Calculated properties

Formula; Symmetry; System; Functional; Remark; Result
orthorhombic tridymite (SiO₂); #20; -3% uniaxial strain along [010]; DFT-PBE; doubtful; hole mass (harmonic mean over directions) 2.056 m_e
cadmium mercury zinc telluride CdHg₂ZnTe₄; #25; -; DFT-r2SCAN; -; hole mass (harmonic mean over directions) 0.090 m_e
indium scandium aluminum nitride InScAl₂N₄; #25; -; DFT-PBE; -; hole mass (harmonic mean over directions) 0.362 m_e
I1 Mg1 Sc1 Te2; #10; -; DFT-PBE; doubtful: the gap is so narrow that the bands may be inverted; hole mass (harmonic mean over directions) 0.369 m_e
ordered Sn₀.₅Ge₀.₅N; #14; -; DFT-PBE; -; hole mass (harmonic mean over directions) 0.687 m_e
lanthanum bismuth aluminum oxide LaBiAl₂O₆; #155; +3.38% shear strain between [1-100] and [0001]; DFT-PBE; doubtful: the cells may differ in a second way, such as a distortion that only some of them made, so their differences needn't come from the stated change; hole mass (harmonic mean over directions) 1.462 m_e
Hf5 N8 Si1; #166; at 15 GPa; DFT-PBEsol; doubtful; hole mass (harmonic mean over directions) 0.582 m_e
Co1 Li1 O1 Se1; #160; -; DFT-PBEsol; -; "hole mass (harmonic mean over directions) 3.354 m_e; shear modulus (Hill average) 19.10 GPa; Young's modulus (Hill average) 51.17 GPa; elastic constant C11 171.0 GPa; elastic constant C12 54.09 GPa"
Ba4 Hf1 O12 Ti2 Zr1; #38; +1% biaxial strain in the (100) plane; DFT-r2SCAN; doubtful; hole mass (harmonic mean over directions) 1.387 m_e
Al2Ga2P3As; Pm; at 0.5 GPa; DFT-PBEsol; -; hole mass (harmonic mean over directions) 0.300 m_e
Pt2 S2 Se1 Sn1 Te3; -; freestanding sheet, +2.4% uniaxial strain along a shortest lattice vector; DFT-r2SCAN; doubtful; hole mass (harmonic mean over directions) 0.893 m_e
lead tin titanium oxide Pb₂SnTiO₆; #25; -0.8% biaxial strain in the (001) plane; DFT (LDA); doubtful; hole mass (harmonic mean over directions) 0.627 m_e
CaSnO2; P4mm; -; rev-vdW-DF2; doubtful; hole mass (harmonic mean over directions) 1.087 m_e
cesium lithium copper oxide CsLi₂CuO₂; #139; -; AM05; doubtful; hole mass (harmonic mean over directions) 2.671 m_e
Rb5LiS6; Amm2; -; DFT-PBE; doubtful; hole mass (harmonic mean over directions) 3.929 m_e
cadmium zinc tin oxide CdZnSn₂O₆; #146; -; DFT-PBE; -; hole mass (harmonic mean over directions) 2.541 m_e
GaAlAs2; P3m1; +2.4% biaxial strain in the (0001) plane; LAK; -; "hole mass (harmonic mean over directions) 0.192 m_e; energy relative to the unstrained cell 14.08 meV/atom; mean in-plane stress, positive in tension 3.769 GPa"
Al2 As4 B1 Ga1; #25; -; DFT (LDA); -; hole mass (harmonic mean over directions) 0.200 m_e
Br6 K2 Se1; #225; +1% biaxial strain in the (001) plane; DFT-PBEsol; doubtful; hole mass (harmonic mean over directions) 0.955 m_e
ordered InSe₀.₇₅S₀.₂₅; #187; -; DFT-r2SCAN; -; hole mass (harmonic mean over directions) 0.258 m_e
calcium zinc oxide CaZn₅O₆; #8; -; BLYP; doubtful; hole mass (harmonic mean over directions) 0.768 m_e
Ga6TeSe2S3; -; sheet; DFT-PBEsol; -; hole mass (harmonic mean over directions) 0.249 m_e
copper cadmium titanium telluride Cu₂CdTiTe₄; #121; -0.5% uniaxial strain along [110]; DFT-PBE; doubtful: the gap is so narrow that the bands may be inverted; hole mass (harmonic mean over directions) 1.138 m_e
InSe; -; sheet, +0.75% biaxial strain in its plane; DFT-PBE; -; "hole mass (harmonic mean over directions) 3.102 m_e; energy relative to the unstrained cell 0.448 meV/atom; mean in-plane stress, positive in tension 0.472 N/m"